tetragonal Cd₂KCsCl₄Br₂ [#139]; GAM (remark: doubtful: the cell and its end members may not have kept one structure); mixing energy relative to CsCdCl₂Br and KCdCl₂Br in the P4/mmm structure: 1.224 meV per atom